Simulation summary

1. Ta2Co3NiSi4 in C222: HSE06 hybrid DFT (remark: doubtful: the cell isn't fully relaxed) formation enthalpy -0.44 eV/atom
2. CuGeO3 (copper germanate) in R3c: DFT (PBEsol) formation enthalpy -1.18 eV/atom
3. Ni3CuIn2 in P3m1: BEEF-vdW (remark: doubtful: it includes the strain energy of another functional's geometry) formation enthalpy 0.27 eV/atom
4. BaYPt4 in F-43m: WC formation enthalpy -0.86 eV/atom
5. CdHgSn2S4 in I-42m: DFT (PBEsol) formation enthalpy -0.25 eV/atom
6. GeSe2 (germanium diselenide) in P63/mmc: PET-MAD-S 1.6 (machine-learned potential) (remark: doubtful: it includes the strain energy of another functional's geometry) formation enthalpy 0.12 eV/atom; vs experiment: GeSe2 (phase not stated): formation enthalpy = -90 kJ/mol (298 K)
7. LiCaCl3 in Cmc21: HSE06+D3(BJ) (remark: doubtful: it includes the strain energy of another functional's geometry) formation enthalpy -2.39 eV/atom
8. Ag5Sn in Amm2: rMS-RPBEl (remark: doubtful: it includes the strain energy of another functional's geometry) formation enthalpy 0.00 eV/atom
9. BaIrF6 (barium hexafluoroiridate(IV)) in R-3m: DFT (PBEsol) formation enthalpy -2.44 eV/atom
10. ScMnNS in P4/mmm: HSE06 hybrid DFT (remark: doubtful: it includes the strain energy of another functional's geometry) formation enthalpy -1.19 eV/atom
11. Hf5Au3 in P4/mmm: HSE06 hybrid DFT formation enthalpy -0.42 eV/atom
12. Hf2FeIr3 in Cmmm: DFT (PBEsol) formation enthalpy -0.68 eV/atom